Calculated properties

compound	symmetry	experimental value	functional	remark	calculated E_gap [eV]
CsLuO2	R-3m	-	HSE06	-	3.8
Rb2SrMgBi2	Pmc2_1, #26	-	HSE06	-	0.5
cooperite (PtS)	-	optical gap 0.8 eV (tetragonal, B17, polycrystal)	r2SCAN+rVV10	-	0.8
MnMoBr6	P312	-	r2SCAN+U+rVV10	-	0.0
CaHgF4	I4_1/amd, #141	-	HSE06	-	4.5
AuOBr	P2_1/c, #14	-	HSE06	-	1.1
Au3Zn	Imma	-	r2SCAN	-	0.0
Co3Mn5O12	R3, #146	-	r2SCAN+U	-	0.9
CsDyZnTe3	Cmcm, #63	band gap 2.12 eV (approximate value)	PBE	4f levels left out	1.4
PdPtSe2	Pmmm, #47	-	r2SCAN	-	0.0
PaCl3F2	C2/m, #12	-	HSE06	-	4.1
RaCuScSe2S	Cmcm	-	HSE06	-	1.6